We ran HSE06 on interstitial hydrogen next to a titanium dopant on a hafnium site (Hᵢ–Ti_Hf) in hafnon (HfSiO₄) (charge 0, spin 1/2, about C1 symmetry, nucleus: Ti with 8 O at 2.03 to 2.33 Å, part of the defect and with the most spin) (remark: transition-metal guests' couplings missed their lab check; much of the isotropic part may be the PAW potential's error; the orbital term is left out, and may be large) and found that its principal value of A(⁴⁷Ti) with the smallest magnitude is 27.0 MHz, its principal value of A(⁴⁷Ti) with the second-largest magnitude is 29.8 MHz, its principal value of A(⁴⁷Ti) with the largest magnitude is 84.6 MHz and its core-polarization contribution to the ⁴⁷Ti isotropic hyperfine coupling is 64.1 MHz.